Calculated properties

c-In₂O₃, complex of hafnium replacing indium and zinc replacing indium (Hf_In–Zn_In), charge +1, spin 1/2, on the In site with 6 O at a mean 2.19 Å and the In site with 6 O at a mean 2.19 Å, about C1 symmetry, nucleus: In with 6 O at 2.12 to 2.26 Å, 2.26 Å from the atom with the most spin; DD-PBE0 on HSE06 geometries (remark: a lower, rearranged state exists; the isotropic part lacks core polarization); isotropic hyperfine coupling constant a_iso for ¹¹⁵In: -71.3 MHz; axial component of the ¹¹⁵In hyperfine tensor, (A∥ − a_iso)/2: -0.97 MHz
InP, complex of antisite phosphorus on the indium sublattice and antisite phosphorus on the indium sublattice (P_In–P_In), charge -1, spin 1/2, about C1 symmetry, nucleus: In with 4 P at 2.55 to 2.58 Å, 4.41 Å from the atom with the most spin; PBEsol on HSE06 geometries (remark: this charge is never the stable one; the isotropic part lacks core polarization); isotropic hyperfine coupling constant a_iso for ¹¹⁵In: 152 MHz; axial component of the ¹¹⁵In hyperfine tensor, (A∥ − a_iso)/2: 7.14 MHz